crystal, case, functional, remark, minimum interatomic distance to Sr [Å]
an extra Sr atom in phosphosilicate glass with one P to eight Si, "charge +2, mean over cells' lowest sites", r2SCAN meta-GGA, this method missed its lab check; the glass is a bond-switching model, 2.38